Ti4C2SSe in P-6m2 by DFT-LDA → DOS near E_F (about ±0.2 eV) 0.286 states/eV per atom
Cu2Au in I4_1/amd, no. 141, (0 0 1) face, 5.7 Å film by HISS → DOS near E_F (about ±0.2 eV) 0.262 states/eV per atom
Nb3Ir4Zn in P4/mmm, (110) surface, 4.0 Å film by GGA-PBEsol → DOS near E_F (about ±0.2 eV) 0.852 states/eV per atom
IrSc2Mg in Fm-3m, no. 225, (1 1 0) face, 11.7 Å film by BLYP → DOS near E_F (about ±0.2 eV) 0.944 states/eV per atom